Simulation summary

Task: estimate the r2SCAN+rVV10 result for O-deficient monoclinic HfO2 (P21/c) with 1.56% of O sites vacant and uncompensated (coherent with the polar phase's (001) plane at -2% biaxial strain, in its own energetically preferred orientation, Hf32O63 simulation cell).
Answer: β 98.0 deg, cell volume normalised by the number of cation sites 33.18 Å3 and mean biaxial stress (tension positive) -10.1 GPa